With r²SCAN, we obtain for TaFeNiAl [F-43m, No. 216] a size of the spin moment per iron atom with spin-orbit interaction included of 1.39 Bohr magnetons, a size of the spin moment per nickel atom with spin-orbit interaction included of 0.68 Bohr magnetons and a total m_s (with SOC) of 1.99 μB per formula unit.
With r²SCAN+rVV10, we obtain for Cs2MnSnSe4 [Fddd, No. 70] a size of the spin moment per manganese atom with spin-orbit interaction included of 4.28 Bohr magnetons.
With r²SCAN, we obtain for Ra2LaPtO6 [Fm-3m, No. 225] a size of the spin moment per platinum atom with spin-orbit interaction included of 0.20 Bohr magnetons and a total m_s (with SOC) of 0.56 μB per formula unit.
With r²SCAN, we obtain for La8CoRh2Pt [P2/m, No. 10] a size of the spin moment per cobalt atom with spin-orbit interaction included of 0.17 Bohr magnetons.
Calculations on Na2CeCu2Te4 [C2/m, No. 12] with r²SCAN+rVV10 yield a size of the spin moment per cerium atom with spin-orbit interaction included of 0.43 Bohr magnetons.
With r²SCAN+U, we obtain for CsRbNpBr6 [P-31c, No. 163] a size of the spin moment per neptunium atom with spin-orbit interaction included of 2.84 Bohr magnetons and a total m_s (with SOC) of 2.88 μB per formula unit.
Calculations on double perovskite Ba2LaIrO6 [R-3, No. 148] with r²SCAN yield a size of the spin moment per iridium atom with spin-orbit interaction included of 0.76 Bohr magnetons and a total m_s (with SOC) of 1.75 μB per formula unit.
With r²SCAN, we obtain for Co4Ni2Ir3 [C2/m, No. 12] a size of the spin moment per cobalt atom with spin-orbit interaction included of 2.02 Bohr magnetons, a size of the spin moment per nickel atom with spin-orbit interaction included of 0.72 Bohr magnetons, a size of the spin moment per iridium atom with spin-orbit interaction included of 0.41 Bohr magnetons and a total m_s (with SOC) of 10.12 μB per formula unit.